DFT results

| Formula | Space group | Method | Remark | Relative energy vs. the I4/mmm polymorph [meV/atom] |
|---|---|---|---|---|
| VO<sub>2</sub> | I4<sub>1</sub>/amd, No. 141 | SevenNet-l3i5 (machine-learned potential) | - | -105.9 |
| HgCl | Fm-3m, No. 225 | PET-OMat-S (machine-learned potential) | doubtful: it includes the strain energy of another functional's geometry | 322.6 |